Simulation summary

Q: What does HSE06+D3(BJ) give for PtVSSe₃ in Pm, #6?
A: The theoretical band gap is 0.00 eV.

Q: What does DFT-r2SCAN give for MgB₂C₂ in I4/mcm, #140?
A: The theoretical band gap is 1.22 eV.

Q: What does DFT-HSE06 give for stannite SnZnCu₂S₄ (-1.5% uniaxial strain along [100])?
A: The theoretical band gap is 1.14 eV.

Q: What does DD-r2SCANH give for wurtzite BAs in P63mc?
A: The theoretical band gap is 1.85 eV.
Measurements on BAs (zincblende, F-43m) find a band gap of 1.82 eV.

Task: estimate the HSE06+D3 result for 1T-SnSe₂ (+3% shear strain between [11-20] and [1-100]).
Answer: theoretical band gap 1.26 eV
Measurements on unstrained SnSe2 (P-3m1) find a band gap of 1.02 eV.

Task: estimate the rVV10 result for Co8SnGe in C2/m.
Answer: theoretical band gap 0.00 eV

Q: What does evGW0@r2SCAN give for the magnesium cadmium sulfide MgCd₃S₄ in P3m1, #156?
A: The theoretical band gap is 2.77 eV.

Q: What does DFT-HSE06 give for the calcium titanium nitride CaTiN₂ in R3̄m, #166 (on the lattice of CaHfN2)?
A: The theoretical band gap is 1.04 eV.

Q: What does HSEsol give for Zr₃TiSSe₇ in P3m1, #156?
A: The theoretical band gap is 0.65 eV.

Q: What does HSEsol+SOC give for BaAgAl2Si in Imm2 (on the lattice of BaMgAl2Si)?
A: The theoretical band gap is 0.00 eV.

Q: What does sX-LDA give for BiAsSe₃ in R3m, #160 (at 2 GPa)?
A: The theoretical band gap is 0.39 eV.

Q: What does evGW0@r2SCAN give for the hafnium tin oxide HfSnO₄ in Cmmm, #65?
A: The theoretical band gap is 4.48 eV.

Q: What does HISS give for the niobium palladium phosphide NbPd₂P₂ in P3̄m1, #164?
A: The theoretical band gap is 0.00 eV.

Task: estimate the DFT-HSE06 result for Ta₅Ni₂ intermetallic in I4/mmm, #139.
Answer: theoretical band gap 0.00 eV

Q: What does DFT-HSE06 give for Zr₃TaC₂N₂ in P6̄m2, #187?
A: The theoretical band gap is 0.00 eV.

Q: What does LDA (VWN) give for BaHfBi₂ intermetallic in R3̄m, #166 (-2% biaxial strain in the (0001) plane)?
A: The theoretical band gap is 0.00 eV.

Task: estimate the ωB97X result for LiMgInO3 in Imm2.
Answer: theoretical band gap 9.12 eV

Q: What does DFT-HSE06 give for the indium gallium aluminum antimonide InGa₂AlSb₄ in I4̄, #82?
A: The theoretical band gap is 0.97 eV.

Task: estimate the DFT-HSE06 result for Ga₂SbAs in Cm, #8.
Answer: theoretical band gap 0.46 eV
When GaAs0.5Sb0.5 (alloy, F-43m) is measured, the band gap is 0.81 eV.

Q: What does AM05 give for Sc2Si2S7 in C2/m?
A: The theoretical band gap is 1.16 eV.

Task: estimate the DFT (LDA) result for Ir4S3OCl4 in P3m1.
Answer: theoretical band gap 0.94 eV

Task: estimate the DFT-PBEsol result for SnCs₂Br₂Cl₂I₂ in Fmmm, #69.
Answer: theoretical band gap 0.79 eV

Q: What does WC+SOC give for TiIrRhPt intermetallic in Pmmm, #47 (-3% uniaxial strain along [100])?
A: The theoretical band gap is 0.00 eV.

Task: estimate the DFT-HSE06 result for CoCaS₂O₈ in C2/m, #12.
Answer: theoretical band gap 4.95 eV